First-principles data

Task: estimate the PBEsol result for a neutral missing Al atom (V_{Al}) (site 1 of 5) in Al5Co2PtRu2 (space group P4mm, No. 99) (40-atom supercell).
Answer: N(E) within ~0.4 eV of EF 0.557 states/eV per atom and maximum site-projected spin moment 0.000 Bohr magnetons